Calculated properties

C2H8Hg3NSb3Se8 (space group Aem2) by r²SCAN+rVV10 → electron DOS mass mde 1.6 m_e, 300 K effective density of conduction-band states NC 4.9e+19 cm⁻³, E_CB2 − E_CB1 0.10 eV, mh* 3.8 m_e, hole density-of-states effective mass 5.5 m_e, effective density of states at the valence band edge at 300 K 3.3e+20 cm⁻³